DFT results

(100)-oriented SrI2 surface (space group Pbca, no. 61); DFT (r2SCAN); surface energy σ: 0.21 J/m²
(10-11)-oriented Ti3W2B4C3 surface (space group P-6m2, no. 187); DFT (r2SCAN); surface energy σ: 3.49 J/m²
Mo3Mn (space group Fm-3m), (210) surface; DFT (r2SCAN); surface energy σ: 2.76 J/m²
(110)-oriented Ni3MnFe2O8 surface (space group Imma, no. 74); r²SCAN+U; surface energy σ: 1.68 J/m²
(001)-oriented VPd2 surface (space group Pnma, no. 62); DFT (r2SCAN); surface energy σ: 1.97 J/m²
(112)-oriented Zr2Ir3Pt3 surface (space group Pmmm, no. 47); DFT (PBEsol); surface energy σ: 2.48 J/m²
(100)-oriented Mn3SnB surface (space group Pm-3m, no. 221); DFT (r2SCAN); surface energy σ: 1.28 J/m²
NaIn3 (space group Pnma), (010) surface; DFT (r2SCAN); surface energy σ: 0.40 J/m²